{"formula": "SrNi5Si2", "sg": "Immm", "xc": "r2SCAN", "interband ε2 (3 eV)": 8.9, "interband ε2 (5 eV)": 5.0}
{"formula": "Ba₃InLaS₆", "sg": "R3̄c", "xc": "HSE06", "computed least direct gap [eV]": 3.39, "computed band gap with spin-orbit coupling [eV]": 3.33}
{"formula": "GdNiGe3", "sg": "Cmmm", "xc": "r2SCAN", "electrons per atom (filled shells, Gd 5d)": 2.3, "band centre from the Fermi level (filled shells, Gd 5d) [eV]": -2.90, "electrons per atom (filled shells, Gd 4f)": 7.1, "band centre from the Fermi level (filled shells, Gd 4f) [eV]": -5.43, "electrons per atom (filled shells, Ni 3d)": 8.9, "band centre from the Fermi level (filled shells, Ni 3d) [eV]": -2.51}
{"formula": "Au₄BaSr₈", "sg": "C2/m", "xc": "r2SCAN", "formation energy [eV per atom]": -0.53}
{"formula": "La₂Ni₄Sn₃Zn", "sg": "P4̄m2", "case": "119Sn Mössbauer spectrum", "xc": "r2SCAN", "mean isomer shift against CaSnO3 or SnO2 [mm/s]": 1.70}
{"formula": "Au₂Ga₃", "sg": "P3̄m1", "xc": "r2SCAN", "colour CIELAB (L*)": 91, "colour CIELAB (a*)": 2, "colour CIELAB (b*)": 1, "colour CIELAB (C*)": 2}
{"formula": "Sc3Sb2S", "sg": "P-3m1", "xc": "r2SCAN", "mean interband ε2 from 800 to 2500 nm": 16}
{"formula": "Ba₃NSn", "sg": "P6₃/mmc", "xc": "r2SCAN+rVV10", "permittivity at 633 nm (ε1)": 6.4, "permittivity at 633 nm (ε2)": 8.7}
{"formula": "LaAuBi", "sg": "R-3m", "xc": "r2SCAN+rVV10", "wavelength (dip in reflectance) [nm]": 580, "reflectance (dip in reflectance) [%]": 41}
{"formula": "CaY₃Zn₄", "sg": "P4/mmm", "xc": "r2SCAN", "states at the Fermi level per eV per atom of its element (Ca 3d)": 0.45, "states at the Fermi level per eV per atom of its element (Y 4d)": 0.91, "states at the Fermi level per eV per atom of its element (Zn 3d)": 0.011}
{"formula": "Ge₂NiSm", "sg": "Cmcm", "xc": "r2SCAN", "mean Bader charge (Sm) [e]": 1.56, "mean Bader charge (Ni) [e]": -0.52, "mean Bader charge (Ge) [e]": -0.52}
{"formula": "CuScSe2", "sg": "Pnma", "xc": "r2SCAN shifted to the HSE06 gap", "computed onset above band gap [eV]": 0.36, "onset of direct absorption at 10 per μm [eV]": 2.41, "direct absorption at 589 nm [per μm]": 0.45, "efficiency of an ideal solar cell 0.5 μm thick by direct absorption [%]": 16.2}